Q: What does PBE+D3(BJ) give for the wurtzite CdS (10-10) surface [P6_3mc] (d_slab = 3.6 Å) (remark: doubtful: it includes the strain energy of another functional's geometry)?
A: The E_surf is 0.4 J m⁻².

Q: What does revPBE+D3(BJ) give for the (11-20) surface of wurtzite InN [P63mc] (5.3 Å film) (remark: doubtful: it includes the strain energy of another functional's geometry)?
A: The E_surf is 1.7 J m⁻².

Q: What does PET-MAD-S 1.6 (machine-learned potential) give for the CuTa (11-20) surface [P-6m2] (d_slab = 5.6 Å)?
A: The E_surf is 2.0 J m⁻².

Q: What does PBE give for the GaScO3 (100) surface [Pnma] (d_slab = 10.8 Å)?
A: The E_surf is 1.3 J m⁻².

Task: estimate the PET-OMat-S (machine-learned potential) result for the Cd2Ba3Sb4 (010) surface [C2/m] (d_slab = 7.4 Å).
Answer: E_surf 0.5 J m⁻²

Task: estimate the PBEsol result for the Zr2CN (11-20) surface [R-3m] (d_slab = 9.8 Å).
Answer: E_surf 3.2 J m⁻²

Task: estimate the r²SCAN+D4 result for the (100) surface of GaAl4Sb5 [Imm2] (4.3 Å film) (remark: doubtful: it includes the strain energy of another functional's geometry).
Answer: E_surf 0.6 J m⁻²

Q: What does LDA give for the AlNi (10-11) surface [P6/mmm] (d_slab = 10.5 Å)?
A: The E_surf is 2.6 J m⁻².

Task: estimate the PBE result for the LiF (110) surface (d_slab = 4.3 Å).
Answer: E_surf 0.8 J m⁻²
In experiments on LiF (Fm-3m), the surface energy is 0.34 J/m² (experimental).

Q: What does PBEsol give for the (010) surface of TiPdSi2 [P21/m] (3.5 Å film)?
A: The E_surf is 1.6 J m⁻².

Task: estimate the LDA result for the ordered MgS0.25Se0.75 (11-20) surface [R3m] (d_slab = 10.3 Å).
Answer: E_surf 0.6 J m⁻²

Q: What does r²SCAN+rVV10 give for the RuMgN2 (11-20) surface [R3m] (d_slab = 8.2 Å) (remark: doubtful: it includes the strain energy of another functional's geometry)?
A: The E_surf is 0.8 J m⁻².

Task: estimate the LDA result for the (001) surface of AgFeAs [P4/nmm] (6.1 Å film) (remark: doubtful).
Answer: E_surf 1.0 J m⁻²

Task: estimate the PBE result for the (111) surface of W [Im-3m] (5.5 Å film) (remark: doubtful: it includes the strain energy of another functional's geometry).
Answer: E_surf 3.6 J m⁻²
When W (Im-3m) is measured, the mean surface energy is 2.9 J/m² (crystal-vapor).

Q: What does LDA give for the NiPtMnFe3 (110) surface [P4mm] (d_slab = 5.4 Å) (remark: doubtful: it includes the strain energy of another functional's geometry)?
A: The E_surf is 3.6 J m⁻².

Q: What does PET-MAD-S 1.6 (machine-learned potential) give for the OsS2 (100) surface [Pnnm] (d_slab = 9.0 Å)?
A: The E_surf is 2.1 J m⁻².